{"compound": "BeWN2", "space_group": "P63mc", "method": "r2SCAN", "density [g/cm³]": 10.35, "energy above competing phases [meV/atom]": -92, "cohesive energy [eV/atom]": 6.25}
{"compound": "SiOS", "space_group": "P41", "method": "r2SCAN", "density [g/cm³]": 2.23, "energy above competing phases [meV/atom]": 157, "cohesive energy [eV/atom]": 5.22}
{"compound": "NF3", "space_group": "P213", "system": "(210) surface", "method": "r2SCAN+rVV10", "surface energy [J/m²]": 0.07}
{"compound": "Ta4CN3", "space_group": "P-6m2", "system": "(21-30) surface", "method": "r2SCAN", "surface energy [J/m²]": 2.92}
{"compound": "cation-ordered orthorhombic zinc titanium nitride", "method": "r2SCAN", "shear modulus [GPa]": 61, "Young's modulus [GPa]": 163}
{"compound": "Ag2PdO3", "space_group": "Cm", "system": "(100) surface", "method": "r2SCAN", "remark": "may be polar", "surface energy [J/m²]": 0.78}
{"compound": "In4S3", "space_group": "Cmc21", "system": "temperature: 300", "method": "r2SCAN", "lattice thermal conductivity along c at 300 K by the Boltzmann equation in r2SCAN [W/(m K)]": 0.46}
{"compound": "Cu3AlGeS5", "space_group": "Cc", "method": "r2SCAN", "formation energy [eV per atom]": -0.64}
{"compound": "Zr3GeN2", "space_group": "P63/mmc", "method": "r2SCAN with the coupling to phonons", "Sommerfeld coefficient γ in r2SCAN, with any correction for spin-orbit coupling [mJ/(mol K²)]": 6.80}
{"compound": "Cu2GaAlSe4", "space_group": "I-4", "method": "r2SCAN", "calculated band gap [eV]": 0.97, "observed": "CuAl0.5Ga0.5Se2 (alloy): band gap 2.21 eV (single crystal, 10 K, from A exciton series, wavelength-modulated reflectivity)"}
{"compound": "Cd2Ge2AsP3", "space_group": "P2221", "method": "G₀W₀@r2SCAN (with r2SCAN's spin-orbit coupling added)", "calculated least direct gap by G0W0 with spin-orbit coupling [eV]": 1.29, "calculated excess of the least direct gap over the band gap by G0W0 with spin-orbit coupling [eV]": 0.00}
{"compound": "Cu37Ga9Si6", "space_group": "R3m", "system": "(01-12) face", "method": "r2SCAN", "surface energy [J/m²]": 1.29}
{"compound": "Cu2HgSnTe2I2", "space_group": "Pmma", "method": "r2SCAN", "volume [Å³ per atom]": 31.4}
{"compound": "ordered In0.75Ga0.25", "space_group": "P4/mmm", "method": "r2SCAN", "formation energy [eV per atom]": 0.06}
{"compound": "Be3TeSe2", "space_group": "Imm2", "method": "r2SCAN+rVV10", "density [g/cm³]": 4.61, "energy above competing phases [meV/atom]": 29, "cohesive energy [eV/atom]": 4.01}
{"compound": "Zr3AsS5", "space_group": "C2/m", "method": "r2SCAN+rVV10", "volume [Å³ per atom]": 23.0}